DFT results

1. LuFe<sub>2</sub>CoC in P4/mmm: PBEsol (remark: doubtful: two programs disagree under PBEsol) total magnetic moment per atom 0.37 μB per atom
2. ZnNiO<sub>2</sub> in R3m, moments aligned in the same direction: LDA total magnetic moment per atom 0.48 μB per atom
3. Mn<sub>2</sub>FePtNi<sub>8</sub> in Cm: BEEF-vdW total magnetic moment per atom 1.22 μB per atom
4. CoPd5 in R32, at 6 GPa: LDA total magnetic moment per atom 0.61 μB per atom
5. DyInSe<sub>2</sub> in R-3m: MS0 total magnetic moment per atom 1.17 μB per atom
6. Pt<sub>2</sub>Fe<sub>5</sub>Pd in Imm2: r2SCAN total magnetic moment per atom 1.94 μB per atom
7. HCoOCl in P63mc, spins up-down-up-down: PBEsol+SOC total magnetic moment per atom 0.00 μB per atom
8. Fe2NiB in Pnma, +4.5% shear strain between [001] and [100]: PBEsol total magnetic moment per atom 0.96 μB per atom
9. Fe<sub>5</sub>Ga<sub>4</sub>Si in P4/mmm, using the Fe<sub>5</sub>Al<sub>4</sub>Si cell parameters: BEEF-vdW total magnetic moment per atom 0.21 μB per atom
10. Hf<sub>4</sub>TiV in Amm2: PBEsol+SOC total magnetic moment per atom 0.37 μB per atom
11. KErO<sub>2</sub> in R-3m, uniaxial [0001] strain of -0.8%: PBEsol total magnetic moment per atom 0.75 μB per atom
12. VCo<sub>6</sub>Ge in P4/mmm, -0.5% (001) biaxial strain: PBEsol total magnetic moment per atom 0.57 μB per atom
13. CrRh<sub>2</sub>Te<sub>4</sub> in C2/m, -3% (100) biaxial strain: r2SCAN total magnetic moment per atom 0.50 μB per atom
14. CrHg<sub>3</sub> in I4/mmm: mBEEF (remark: not the ground state) total magnetic moment per atom 0.00 μB per atom
15. uranium nitride chloride in P4/nmm: HSE06+D3(BJ) total magnetic moment per atom 0.67 μB per atom
16. PuAsTe in P4/nmm: PBEsol+SOC total magnetic moment per atom 1.46 μB per atom